Computed values

[PBEsol ΔSCF on r2SCAN+rVV10 geometries] surface of dried amorphous SiO2, with exposed Si atoms under strain and 1.4 free OH per square nanometre, O atom (bonded to C and Si, and to Si of the surface) of intact adsorbed SiMe3(OMe), adsorbate coverage of 0.69 per nm² (remark: its lab check passed, but had no case like this; one small patch, and a learned potential made the glass; the surface is metastable, as it has a lower form): oxygen 1s ionisation energy referred to the adsorbate-free surface's vacuum level after calibration against a single measured line = 540.07 eV, XPS chemical shift of O 1s from the substrate component = 1.90 eV
[HSE06 ΔSCF on r2SCAN+rVV10 geometries] hydroxylated monoclinic HfO2(001) surface (7.6 bridging OH/nm²), surface O atom (bonded to 2 Hf; accepting an H bond from N; 0.8 Å below the adsorbate-free surface's top heavy atom) beside reacted Hf(NMe2)4 (turned into C8H25HfN4 (with H from the slab, on Hf and O)), adsorbate coverage of 0.95 per nm² (remark: its lab check passed, but had no case like this; other products may be lower): oxygen 1s ionisation energy referred to the adsorbate-free surface's vacuum level after calibration against a single measured line = 534.38 eV, XPS chemical shift of O 1s from the substrate component = -0.93 eV